{"formula": "wurtzite gallium(III) nitride", "case": "gold substituting for gallium, charge +1, spin 3/2, about C3v symmetry, nucleus: N with 4 Ga at 1.94 to 1.95 Å, 4.92 Å from the atom with the most spin, mean of 3 alike", "xc": "PBEsol on HSE06 geometries", "isotropic ¹⁴N hfcc [MHz]": 0.82, "dipolar hyperfine coupling T of ¹⁴N (A∥ = A_iso + 2T) [MHz]": 0.52, "¹⁴N nuclear quadrupole coupling constant [MHz]": 0.16, "∫(ρ↑ − ρ↓) dV over the atom's Voronoi cell [electrons]": 0.030}
{"formula": "wurtzite aluminum nitride", "case": "oxygen substituting for nitrogen paired with magnesium substituting for aluminum, charge +1, spin 1/2, about Cs symmetry, nucleus: N with 4 Al at 1.88 to 1.90 Å, 2.92 Å from the atom with the most spin", "xc": "HSE", "isotropic ¹⁴N hfcc [MHz]": 2.17, "dipolar hyperfine coupling T of ¹⁴N (A∥ = A_iso + 2T) [MHz]": 3.33, "¹⁴N nuclear quadrupole coupling constant [MHz]": 0.43, "η_EFG": 0.08, "∫(ρ↑ − ρ↓) dV over the atom's Voronoi cell [electrons]": 0.059, "integrated s spin density inside the atomic PAW sphere [electrons]": 0.002}
{"formula": "zinc blende boron nitride", "case": "magnesium substituting for boron paired with carbon substituting for nitrogen, charge +1, spin 1/2, about C1 symmetry, nucleus: N with 4 B at 1.55 to 1.57 Å, 2.39 Å from the atom with the most spin", "xc": "HSE", "remark": "probably depends on the cell's size", "isotropic ¹⁴N hfcc [MHz]": 4.84, "dipolar hyperfine coupling T of ¹⁴N (A∥ = A_iso + 2T) [MHz]": 3.94, "¹⁴N nuclear quadrupole coupling constant [MHz]": 0.49, "η_EFG": 0.03, "∫(ρ↑ − ρ↓) dV over the atom's Voronoi cell [electrons]": 0.061, "integrated s spin density inside the atomic PAW sphere [electrons]": 0.003}
{"formula": "β-Si3N4", "sg": "P63/m", "case": "Pd on Si's site, charge 0, spin 1, about C1 symmetry, nucleus: N with 2 Si at 1.68 to 1.69 Å and 1 Pd at 2.05 Å, 2.05 Å from the atom with the most spin", "xc": "PBEsol on HSE06 geometries", "remark": "the ground state is unsure", "isotropic ¹⁴N hfcc [MHz]": 16.5, "dipolar hyperfine coupling T of ¹⁴N (A∥ = A_iso + 2T) [MHz]": 5.60, "¹⁴N nuclear quadrupole coupling constant [MHz]": -2.12, "∫(ρ↑ − ρ↓) dV over the atom's Voronoi cell [electrons]": 0.279}
{"formula": "sinoite (disilicon dinitride oxide)", "case": "nitrogen-on-oxygen antisite paired with fluorine substituting for oxygen, charge +1, spin 1/2, about Cs symmetry, nucleus: N with 2 Si at 1.70 Å, part of the defect and with the most spin", "xc": "HSE", "isotropic ¹⁴N hfcc [MHz]": 26.2, "dipolar hyperfine coupling T of ¹⁴N (A∥ = A_iso + 2T) [MHz]": 38.2, "¹⁴N nuclear quadrupole coupling constant [MHz]": 5.45, "η_EFG": 0.49, "∫(ρ↑ − ρ↓) dV over the atom's Voronoi cell [electrons]": 0.831, "integrated s spin density inside the atomic PAW sphere [electrons]": 0.020}
{"formula": "hafnium orthosilicate", "sg": "I41/amd", "case": "nitrogen substituting for oxygen paired with nitrogen substituting for oxygen, charge +1, spin 1/2, about C1 symmetry, nucleus: N with 1 N at 1.37 Å, 1 Si at 1.78 Å and 1 Hf at 2.14 Å, part of the defect and with the most spin", "xc": "PBEsol on HSE06 geometries", "remark": "a lower, rearranged state exists", "isotropic ¹⁴N hfcc [MHz]": 16.8, "dipolar hyperfine coupling T of ¹⁴N (A∥ = A_iso + 2T) [MHz]": 26.7, "¹⁴N nuclear quadrupole coupling constant [MHz]": -3.84, "∫(ρ↑ − ρ↓) dV over the atom's Voronoi cell [electrons]": 0.529}
{"formula": "zincite (zinc(II) oxide)", "case": "sodium substituting for zinc paired with nitrogen substituting for oxygen, charge +2, spin 1, about C1 symmetry, nucleus: N with 1 O at 1.25 Å, 2 Zn at 2.08 to 2.10 Å and 1 Na at 2.77 Å, part of the defect and with the most spin", "xc": "r2SCAN on HSE06 geometries", "remark": "in a test radical the isotropic part was over 25% off the all-electron value", "isotropic ¹⁴N hfcc [MHz]": 35.8, "dipolar hyperfine coupling T of ¹⁴N (A∥ = A_iso + 2T) [MHz]": -16.5}
{"formula": "cubic yttrium(III) oxide", "sg": "Ia-3", "case": "nitrogen substituting for oxygen paired with calcium substituting for yttrium, charge -1, spin 1/2, on the Y site with 6 O at a mean 2.28 Å, about C1 symmetry, nucleus: N with 3 Y at 2.27 to 2.34 Å and 1 Ca at 2.51 Å, part of the defect and with the most spin", "xc": "PBEsol on HSE06 geometries", "isotropic ¹⁴N hfcc [MHz]": 11.6, "dipolar hyperfine coupling T of ¹⁴N (A∥ = A_iso + 2T) [MHz]": 33.1, "¹⁴N nuclear quadrupole coupling constant [MHz]": 6.09, "∫(ρ↑ − ρ↓) dV over the atom's Voronoi cell [electrons]": 0.811}
{"formula": "rock salt magnesia", "case": "nitrogen substituting for oxygen paired with lithium substituting for magnesium, charge +1, spin 1/2, about C1 symmetry, nucleus: N with 1 O at 1.44 Å, 1 Li at 1.90 Å and 3 Mg at 2.01 to 2.32 Å, part of the defect and with the most spin", "xc": "HSE", "remark": "this charge is never the stable one", "isotropic ¹⁴N hfcc [MHz]": 23.9, "dipolar hyperfine coupling T of ¹⁴N (A∥ = A_iso + 2T) [MHz]": 37.4, "¹⁴N nuclear quadrupole coupling constant [MHz]": -8.75, "η_EFG": 0.44, "∫(ρ↑ − ρ↓) dV over the atom's Voronoi cell [electrons]": 0.720, "integrated s spin density inside the atomic PAW sphere [electrons]": 0.018}